MACE-MPA-0 (machine-learned potential) gives Ir2NiGe2Si in P3m1 a lowest zone-centre optic mode frequency (negative when imaginary) of 41.95 cm-1.